Simulation summary

| Formula | Space group | System | Theory | Remark | Result |
|---|---|---|---|---|---|
| PbSnSSe | R-3m, no. 166 | - | SCAN0 | - | calculated E_g^dir 0.855 eV |
| ScSeF | C2/m | - | LDA | doubtful | conduction-band effective mass 2.22 m0 |
| GaAl4PSb4 | R3m | - | r2SCAN | - | V/N 27.4 Å^3/atom |
| CuAsN2 | I-42d, no. 122 | - | r2SCAN | without LO-TO splitting | highest-frequency Γ mode without LO–TO splitting 762 cm^-1 |
| Li2LaGaO4 | I-42m | - | HSE06 | - | V/N 11.5 Å^3/atom |
| LaAg4Zn2 | I4/mmm, no. 139 | - | PET-OMat-S (machine-learned potential) | - | elastic modulus C44 16.66 GPa; Poisson's ratio (Voigt–Reuss–Hill average) 0.376; polycrystalline longitudinal sound velocity 3.563 km s⁻¹; transverse sound velocity v_t of the polycrystalline aggregate 1.586 km s⁻¹; θ_D^el 197.7 K |
| Be4Se3O | P-43m, no. 215 | -1% strain applied along the [110] axis | LDA | - | strain energy per atom 0.768 meV/atom; σ (uniaxial, tension positive) -1.843 GPa |
| cubic antiperovskite Mg3NSb | - | P = 10 GPa | PBEsol | doubtful | static k value 27.5 |
| WMn2Si | Fm-3m, no. 225 | - | mBEEF | - | heat of formation -0.16 eV atom⁻¹ |
| Ti4CuAl5 | P-6m2 | - | MS-PBEl | - | V/N 16.1 Å^3/atom |
| MnPtO3 | R-3, no. 148 | - | HSE06 | - | V/N 11.4 Å^3/atom |
| Mg5Y | Cmmm, no. 65 | strained +1.2% in shear between [001] and [100] | PET-OMAD-S (machine-learned potential) | - | strain energy per atom 0.339 meV/atom; shearing stress 0.371 GPa |